r2SCAN+SOC gives MgHgTe$_2$ [Pmn2$_1$, #31] a volume of 34.4 Å³ per atom.
rVV10 gives I8Br3Cl [P1] a volume of 38.9 Å³ per atom.